Computed values

SiGe (space group C2/c), at 2 GPa
functional: DFT (PBEsol)
remark: doubtful
conduction-band effective mass: 0.26 m0

orthorhombic ordered PbS₀.₇₅Se₀.₂₅ (space group No. 69)
functional: PBEsol0
calculated electronic band gap: 1.46 eV

orthorhombic MnTe (space group No. 63)
functional: HSEsol
total magnetic moment per atom: 0.00 μ_B/atom

V2S2SeTe (space group P3m1), on the lattice of Mo2S2SeTe
functional: DFT (r2SCAN)
N(E) within ~0.4 eV of E_F: 0.325 states/eV per atom
electron spin polarization in an energy window around E_F: -33.66 %
largest local magnetic moment (spin contribution): 1.008 μ_B

orthorhombic PbTiO₃ (space group No. 38)
functional: GLLB-SC
directionally averaged hole effective mass (harmonic mean): 0.562 m0

tetragonal BaAl₂HfO₆ (space group No. 121)
functional: revPBE
calculated minimum direct band gap: 3.526 eV

tetragonal Cr₃AgN (space group No. 115)
functional: DFT (r2SCAN)
N(E) within ~0.4 eV of E_F: 0.420 states/eV per atom
largest local magnetic moment (spin contribution): 2.728 μ_B

Nb, ε_biax = +2% in the (001) plane, all other strains zero
functional: WC
N(E) within ~0.2 eV of E_F: 1.557 states/eV per atom
average v_F: 5.445 10⁵ m/s